HSE06-D3(BJ)//r2SCAN+rVV10 predicts that the etch step *Al + *NH2 + HCl(g) → *Al-Cl + NH3(g) (HCl turning NH2 into NH3; once the site has reacted with 2 HCl) on AlN(10-10) (clean surface) (in-plane cell area of 0.93 nm²) (remark: not checked against measurements) has a ΔE_rxn with reactants and products at infinite separation of 0.30 eV.

r2SCAN+rVV10 predicts that the band of the bend of OH bonded to two Al (mixed with the Al-O stretch of O bonded to two Al and Zn; the 3rd highest in wavenumber of 4 such; 4 modes per cell) at the reacting site after the step O-SiMe3* + ZnEt2 → O-ZnEt* + SiMe3Et (earlier: SiMe3(NMe2) binds at O-H and loses NMe2 as HNMe2) on hydroxyl-covered (0001) face of alpha-Al2O3 with 15.3 bridged OH groups/nm² (simulation cell of 1.4 nm²) (remark: not checked against measurements; the product may have lower forms; less sure, as it couples to atoms that were held) has an IR band intensity per simulation cell (electric field along the surface normal) of 45 km/mol.

harmonic transition-state theory on rev-vdW-DF2 gives the reaction Ru(PhEt)(chd)* + O* → Ru(chd)* + cyclo[C(CH2CH3)(O)CHCHCHCHCH]* on Ru(0001) precovered with 5.0 O per nm² (1.59 nm² cell, PhEt: ethylbenzene, chd: 1,3-cyclohexadiene) (remark: this method missed its lab check on clean surfaces' barriers; only an estimate, as no saddle converged; may be too fast, as any rise to the separated fragments isn't counted) a log10(kf/s⁻¹) at 200 °C, per site at unit coverages of -11.3, a log10(kf/s⁻¹) at 300 °C, per site at unit coverages of -6.9 and a log10(kf/s⁻¹) at 400 °C, per site at unit coverages of -3.8.

r²SCAN gives an O atom (of a hydroxyl; neighbours In at 2.24 Å (which has 6 O), In at 2.42 Å (5 O), In at 2.51 Å (5 O); H at 0.971 Å; 0.97 Å from the defect) at an O vacancy holding two H (charge +2; as one H on metal and a hydroxyl; the missing O was bonded to 3 In; nearest metals In at 2.0 Å, In at 2.3 Å, In at 2.7 Å, Zn at 2.8 Å and In at 3.5 Å) in amorphous In-Zn-O with In:Zn = 5:1 (remark: such values missed their lab check; a learned potential made the glass) a ¹⁷O quadrupolar coupling constant C_Q of -6.14 MHz and a quadrupolar asymmetry parameter ηQ of 0.57.

r2SCAN+rVV10 gives the reaction Zn(C2H5)2(g) → ZnC2H5* + C2H5* (dissociative adsorption; ZnC2H5 goes to the As atom and C2H5 to the Ga atom) at the two atoms of one dimer (bare Ga and bare As) on clean GaAs(001)-c(4×4)α surface (at the center dimer of a dimer block, 1.28 nm² supercell) (remark: not checked against measurements) a pre-reaction adsorption energy, negative when bound of -0.80 eV and a product energy referenced to the separated reactants of -0.83 eV.

rev-vdW-DF2 gives the reaction HCHO* → CH2* + O* on Rh(111) precovered with 3.0 CH2CHCH2 per nm² (1.01 nm² cell) (remark: this method missed its lab check on clean surfaces' barriers; any barrier to entering the layer is left out) an apparent activation energy relative to the gas-phase reactant of 0.00 eV.

r2SCAN ΔSCF on r2SCAN+rVV10 geometries predicts that a C atom (in a molecule with no bond to the surface; bonded to 3 H and N; one of 10 alike) of intact adsorbed Ta(NMe2)5 on β-Si3N4(0001) with 6.0 NH2 and 6.0 NH per nm² (coverage 0.67 per nm²) (remark: its lab check passed, but had no case like this) has a C 1s binding energy (referenced to the vacuum level of the adsorbate-free surface, calibrated to one measured line) of 289.95 eV.

HSE06 predicts that Mn_Si in zircon-type ZrSiO4 (Δμi = 0 for all elements, relative to the elemental phases) (remark: a hybrid suits this metal reservoir poorly; not checked against measurements) has a formation energy (EF = Eg/2) of 4.41 eV, a most stable charge state with the Fermi level at midgap of -1 e, a formation energy (charge +2, Fermi level at VBM) of 2.80 eV, a formation energy (charge +1, Fermi level at VBM) of 2.94 eV, a formation energy (charge 0, Fermi level at VBM) of 4.72 eV and a formation energy (charge -1, Fermi level at VBM) of 7.64 eV.

r²SCAN gives H_i in zincblende zinc selenide (total magnetization (μB): 0 for q = +1, 1 for q = 0) (remark: a lower electronic state was found; one charge is never the lowest (negative U); one vibration describes it poorly; such values missed their lab check) an electron–phonon coupling strength (Huang–Rhys factor) in charge state +1, from the geometry of charge state 0 of 110, an effective phonon energy ħΩ in charge state +1, along the +1/0 configuration coordinate of 23 meV and an effective phonon energy ħΩ in charge state 0, along the +1/0 configuration coordinate of 23 meV.

r²SCAN predicts that an unsupported nanowire of diameter 0.92 nm with its axis along [10-10], made of Al3Ir (space group P63/mmc) (32 atoms per unit cell, composition Al24Ir8, T = 300 K, transport along the wire axis) (remark: not checked against measurements; partly reconstructed from the ideal cut) has a Sharvin conductance of 3.00 G₀, a specific ballistic conductance Gb/A of 0.352 ×10¹⁵ S/m², a ratio of ballistic conductance per cross-sectional area to that of the bulk of 1.51 and a σ/σ_bulk (same constant τ) of 0.838.

r²SCAN predicts that V_Al (q = 0) in niobium trialuminide (space group I4/mmm) (element-rich limits at μi = μi(pure element) or where a vacancy formation energy reaches zero, other compounds neglected) (remark: not checked against measurements) has a formation energy in the Nb-rich limit of 1.78 eV and a formation energy in the Al-rich limit of 2.42 eV.

DD-r2SCAN predicts that As on Si's site next to interstitial H in 4H-SiC (space group P63mc) (on the quasi-cubic site of Si, net spin 1 μB at charge +1 and 0 μB at charge 0, in a metastable form at charge +1) (remark: one charge is never the lowest (negative U)) has a mass-weighted displacement ΔQ between charge states +1 and 0 of 1.02 amu^½ Å and a ΔR_max between charge states +1 and 0 of 0.17 Å.

r²SCAN gives K on Ga's site in CuAu-ordered GaAlAs2 (space group P-4m2) (an ordered alloy) (remark: this charge state isn't settled) a nearest-neighbour K–As distance, charge state +2 of 2.93 Å, a K displacement from the ideal lattice site, charge state +2 of 0.99 Å, a nearest-neighbour K–As distance, charge state 0 of 2.86 Å and a K displacement from the ideal lattice site, charge state 0 of 0.93 Å.

PBEsol gives wurtzite GaN with Li on 8.33% of the cation sites and Hf on 16.7% of the cation sites (stress-free, one quasi-random Ga36Hf8Li4N48 cell, uniform polarization reversal through the layered hexagonal structure) (remark: the same calculation in r2SCAN+rVV10 missed its lab check; real films switch at far lower fields) an intrinsic coercive field for forward switching, from the steepest slope of the energy path of 21.0 MV/cm and an Ec,int from the path's maximum slope, backward direction of 22.6 MV/cm.

r²SCAN predicts that a V_O defect in the vicinity of the interface between Al2O3 and the As-terminated (001) surface of In0.5Ga0.5As (5.2 Å into the amorphous Al2O3 from interface 1, the upper As-terminated (001) face of In0.5Ga0.5As against Al2O3, total charge 0, reaction: the O vacancy + H2 → 2 H on its cations) (remark: one path at one site in one model; only H's modes are counted, with one too many at the saddle; not checked against measurements) has a ΔE_ZPE‡ (forward, H) of -0.002 eV, a ZPE correction to the forward barrier (D) of -0.002 eV, a ZPE(transition state) − ZPE(final state) for hydrogen of -0.028 eV, a zero-point energy correction to the reverse barrier for deuterium of -0.020 eV, a reaction-energy shift from zero-point motion for ¹H of 0.025 eV and a reaction ZPE change, products minus reactants, with D of 0.018 eV.

optB86b-vdW on r2SCAN geometries gives interstitial nickel diffusion in tantalum nitride (space group P-62m) (remark: not checked against measurements) a migration energy along [001] of 1.80 eV and a migration barrier in all three dimensions of 2.80 eV.

ωB97M-V//ωB97X-D3(BJ) predicts that the reactant complex of the gas-phase reaction Mo(MeCp)(CO)(NO) + Si(OH)(OSiH3)3 → MoH(OSi(OSiH3)3)(MeCp)(CO)(NO) (singlet; second reactant: a molecular model of a lone silanol; surface modeled: silica) (remark: not checked against measurements) has an enthalpy at 298 K with respect to the infinitely separated reactants of -170.7 kJ/mol.

RPBE-D3//r2SCAN+rVV10 gives InMe3 adsorbed on α-cristobalite SiO2(101) with 4.9 NH2 per nm² (molecular adsorption, coverage 0.61 nm⁻²) (remark: not checked against measurements; the surface is metastable, as it has a lower form) a ΔE_ads (negative means binding) of -0.98 eV.

HSE06 gives S on F's site in alpha-AlF3 (space group R-3c) (remark: an unsure finite-size correction; the carriers may be the host's own; a charge may not be stable; the host's gap may be too narrow; not checked against measurements) a (3+/5+) transition level above the valence band of 1.08 eV and a (3+/5+) transition level below the conduction band of 9.46 eV.

HSE06 gives an O atom (bonded to 1 Ga at 1.80 Å, 1 Hf at 1.98 Å and 1 In at 2.23 Å; 2.2 Å from the defect's centre; 0.8 Å into the amorphous InGaZnO4 from the interface) at an O vacancy (charge +2; 0.9 Å into the amorphous InGaZnO4 from the interface) in a stack of amorphous HfO2 on an amorphous InGaZnO4 substrate (remark: one small model of the interface; includes a wider rearrangement of the stack) a ground-state O partial charge from intrinsic atomic orbitals of -0.75 e.

r2SCAN+rVV10 gives the reaction S (adatom) + Si (top layer) → S (top layer) + Si (adatom) (incorporation of an adatom) on clean strained Si(001)-(2×1), ε∥ = −3.0% (surface supercell of 2.22 nm²) (remark: not checked against measurements) an incorporation energy (negative if favorable) of 0.21 eV.

B2GP-PLYP-D3(BJ)//ωB97X-D3(BJ) gives the electron-induced fragmentation of Pd(OH)(Me-amd) vapor into Pd(OH) + Me-amd⁺ (rearranged) + 2 e⁻ (Me-amd: N,N'-dimethylacetamidinato) (remark: not checked against measurements) a 0 K thermochemical limit for the reaction of 11.12 eV.

HSE06 predicts that interstitial zinc diffusion in α-calcium fluoride (path: the lowest for long-range travel, charge +2) (remark: a rival form or path lies close; not checked against measurements) has a minimum eigenvalue of ΔPij = Pij(saddle) − ⟨Pij(ground state)⟩, averaged over orientations, P being the elastic dipole tensor (positive for expansion) of 2.4 eV, a middle eigenvalue of ΔP = P_saddle − ⟨P_ground state⟩, with ⟨ ⟩ the average over orientations (positive for lattice expansion) of 7.7 eV and a maximum eigenvalue of the elastic dipole difference P_saddle − ⟨Pgs⟩, with ⟨ ⟩ the average over orientations (positive = expansive) of 8.5 eV.

r²SCAN predicts that a single interstitial W atom in a-Si4O5N2 (q = +1, ensemble mean over amorphous models, lowest-energy site in each) (remark: this method missed its lab check; a learned potential made the glass) has a nearest-neighbor distance of W of 1.97 Å.